* non-crystalline Ga-Zn oxide of metal composition Ga:Zn = 1:5, Ga atom (neighbours O at 1.79, 1.83 and 1.93 Å; nearest metal Zn at 2.82 Å; 1.78 Å from the defect) with the most spin in its sphere at an O vacancy (charge +1; the missing O was bonded to 1 Ga and 2 Zn; nearest metals Ga at 1.8 Å, Zn at 1.8 Å, Zn at 1.8 Å, Zn at 3.1 Å and Zn at 3.4 Å): LAK on r2SCAN geometries (remark: not checked against measurements; a learned potential made the glass; the isotropic part lacks core polarization; this form is never the stable one in HSE06) isotropic hyperfine parameter for ⁶⁹Ga 1033 MHz, smallest-magnitude principal component of the ⁶⁹Ga HFC tensor 982 MHz, principal ⁶⁹Ga hyperfine coupling constant of intermediate magnitude 985 MHz, gallium-69 principal hyperfine parameter A of largest magnitude 1132 MHz
* amorphous InGaZnO4 of low density (5.24 g/cm³), O atom (bonded to 2 In and 2 Zn; 2.55 Å from the defect) at interstitial H (charge -1; as H on metal; nearest metals In at 1.8 Å, Zn at 2.0 Å, Zn at 2.4 Å, Zn at 2.5 Å and In at 3.2 Å): HSE06 on r2SCAN geometries (remark: such values missed their lab check; a learned potential made the glass; usually not the lowest form at this charge) NQCC C_Q for ¹⁷O 2.20 MHz
* bare TiN(100), surface Ti atom (bonded to 5 N, and to N of the adsorbate; 0.1 Å above the adsorbate-free surface's top heavy atom) beside intact adsorbed pyridine, coverage 0.86 per nm²: r2SCAN+rVV10 shortest Ti–N bond 2.12 Å, longest Ti–N bond length 2.21 Å, r(Ti_surf–N_ads) 2.07 Å
* elementary step CHC* → C2* + H* at the Hf/N-terminated (100) surface of HfN: rev-vdW-DF2 (remark: this method missed its lab check; the program warned about an electronic state) energy barrier for the surface reaction from the adsorbed initial state 1.54 eV
* bare monoclinic HfO2(-111), ordered monolayer of the carboxylic acid C7H6O2 (R-COOH → RCOO* + H*, R = phenyl, H* on a surface anion), 4.58 molecules per nm², 2 per cell: rev-vdW-DF2 (remark: this kind of calculation missed its lab check; such tilts were far too large) average tilt of the tails away from the perpendicular to the surface 18 deg
* tetragonal P42/nmc HfO$_2$ co-doped with La on 3.12% of cation sites and F on 1.56% of anion sites, zero pressure, one Hf$_{31}$LaO$_{63}$F SQS: r2SCAN+rVV10 mean Bader charge on La atoms 2.15 e, mean Bader charge on Hf atoms 2.74 e, mean Bader charge on O atoms -1.37 e, mean Bader charge on F atoms -0.81 e
* H⁻ production by DEA to gas-phase HONO with NO$_2$ as the neutral fragment, parent molecule: nitrous acid: CCSD(T)//ωB97X-D3(BJ) (remark: not checked against measurements) thermochemical threshold E$_{th}$(0 K) 2.62 eV
* appearance of F⁺ from gaseous GeFCl$_2$ under electron impact (co-products: GeCl$_2$ + 2 e⁻): CCSD(T)//ωB97X-D3(BJ) (remark: not checked against measurements) thermochemical threshold E$_{th}$(0 K) 20.50 eV
* clean Si(001)-(2×1), reaction Ge2H6(g) → Ge2H5* + H* (dissociative adsorption) at the two atoms of one dimer (bare Si and bare Si), A = 2.36 nm² per surface cell: r2SCAN+rVV10 d(Ge–Si) at the TS (bond formed) 3.08 Å, d(H–Si) at the TS (bond formed) 1.61 Å, R(Ge-H) in the transition-state geometry, bond broken 1.80 Å, lower bound on the size of the imaginary frequency along the reaction coordinate at the TS 167 cm-1
* a-MoO$_3$ with 4.1 OH/nm² (Mo native oxide model), reaction C3H9OSi* + H2O → C3H10OSi + OH* at a full inhibitor layer of (dimethylamino)trimethylsilane (bound by SiMe3(NMe2) + H* → SiC3H9* + C2H7N; 2.7 per nm²), 10 Pa gas pressure, 1.46 nm² cell: transition-state theory on rev-vdW-DF2//r2SCAN+rVV10 (remark: r2SCAN+rVV10 missed its lab check on layers' densities and losses; a higher saddle may lie on the way; one patch of a glass that a learned potential made) Arrhenius activation energy at 250 °C, relative to the adsorbed state 0.43 eV, log10 of the forward rate constant from the adsorbed state (s⁻¹) at 250 °C 7.8, log10 of the rate constant of the reverse reaction in s⁻¹ at 250 °C 10.9, log10 of the reactive sticking probability at 250 °C -5.8
* substitutional C on one Si site 0.4 Å below the Si-terminated NbSi$_2$(10$\bar{1}$2) surface, off-site relaxation of C: r2SCAN+rVV10 on rescaled rev-vdW-DF2 geometries (remark: the same calculation in rev-vdW-DF2 missed its lab check on pure metals) ΔE$_f$(C_Si) vs. CH$_4$(g) − 2 H$_2$(g) and solid Si 3.08 eV, E$_{segr}$ from a like site at 4.1 Å depth to this site (negative if exothermic) -1.47 eV
* Ru single atom + 2 V_Se2 (adjacent columns) in free-standing 1H-WSe$_2$ monolayer: r2SCAN+rVV10 (remark: not checked against measurements; assumes that the spin changes freely; leaving the opening costs more) permeation barrier across the sheet, referenced to the landing site 0.28 eV
* breaking of the Si-N bond in a cluster model of SiCN, Si(OH)$_3$-NHCH$_3$, on reaction with OH⁻ in the aqueous phase, 3 added explicit waters, c(etchant) = 1 mol/L, along the associative path: B3LYP-D4/C-PCM (remark: this method missed its lab check; ωB97M-V's Si-N barriers are far below those from measured etch rates) free-energy increase ΔG at 25 °C between the two states identified by ωB97M-V as setting the barrier 60.8 kJ mol⁻¹
* In4AsP3 (P-43m), interstitial Cl, an ordered alloy: HSE06 (remark: a lower state may be missing; this method missed its lab check) transition level ε(+1/-1) measured from the VBM 0.93 eV, transition level ε(+1/-1) measured down from the CBM 0.21 eV
* amorphous oxide with a metal composition of In:Ga:Zn = 1:1:4, Zn atom (neighbours O at 1.88, 1.89 and 1.97 Å; nearest metal Zn at 2.95 Å; 2.38 Å from the defect) at an O vacancy (charge +2; the missing O was bonded to 1 In and 3 Zn; nearest metals In at 2.0 Å, Zn at 2.4 Å, Zn at 2.4 Å, Zn at 2.5 Å and Zn at 3.1 Å): r2SCAN ΔSCF (remark: not checked against measurements; a learned potential made the glass; without the cell's charged background, about 0.2 eV higher per unit of positive charge) Zn 2p core-level binding energy shift relative to the Zn average in the defect-free film 1.13 eV
* clean W(110) vs. a-Si$_3$N$_4$ bearing 4.3 NH$_2$/nm² and 4.3 NH/nm², initial uptake of tetrakis(ethylmethylamido)hafnium after the inhibitor trimethoxy(propyl)silane (100 Pa; a layer with a one-molecule gap in each cell wherever it stays), p$_{precursor}$ = 10 Pa: transition-state theory on optB88-vdW//r2SCAN+rVV10 (no better than guessing on published processes) (remark: r2SCAN+rVV10 missed its lab check on sticking probabilities; first steps on ideal surfaces, not a film's selectivity; one patch of a glass that a learned potential made; the slab has a lower form; this approach missed its lab check on selectivity) base-10 logarithm of the uptake rate on W(110) relative to Si$_3$N$_4$ at 150 °C -0.1